Calculated properties

Formula, Symmetry, Theory, ΔHf [eV/atom], observed
Cu3SF, P21/m, r2SCAN+rVV10, -0.54, -
LaCu3Ta2Tc2O12, Pn-3, r2SCAN+U, -2.22, -
tetragonal ordered Ta₀.₁₂₅Nb₀.₈₇₅Mn₂Sn, I4mm, r2SCAN, -0.09, -
monoclinic V₄Nb₂O₉, Cc, r2SCAN, -2.59, -
triclinic Sn₂LiK₄N₃, P1, r2SCAN, -0.22, -
BiCrGeO5, Fmm2, r2SCAN+U+rVV10, -1.60, -
rhombohedral Cr₂O₃, R32, r2SCAN+U, -2.34, "Cr2O3 (eskolaite, R-3c): formation enthalpy -1134.7 kJ/mol (298 K)"
BaY2TiO6, P42/n, r2SCAN, -3.52, -
LiV4TlC42S8, P3, PBEsol, -0.23, -
Y3RuSb6, P21, r2SCAN+rVV10, -0.84, -
MgHgZn2Te4, I-4, r2SCAN+rVV10, -0.55, -
BaWC2, P1, r2SCAN+rVV10, 0.04, -